DFT results

1. Ni6In2C [P4/mmm], neutral Ni vacancy (13-fold site), 36-atom cell: DFT (PBEsol) density of electronic states g(E) within roughly 0.4 eV on either side of the Fermi level 0.647 states/eV per atom
2. Al₄NiPtRu₂ [P4/mmm, tetragonal]: r2SCAN-L density of electronic states g(E) within roughly 0.4 eV on either side of the Fermi level 0.306 states/eV per atom
3. ThPtAl [P31m], neutral Pt vacancy (6-fold site), 54-atom cell: MS-PBEl density of electronic states g(E) within roughly 0.4 eV on either side of the Fermi level 0.579 states/eV per atom
4. ZnLa₂Ca [P4/mmm, tetragonal], neutral vacant Zn site, 32-site supercell: HSE06 hybrid DFT density of electronic states g(E) within roughly 0.4 eV on either side of the Fermi level 0.822 states/eV per atom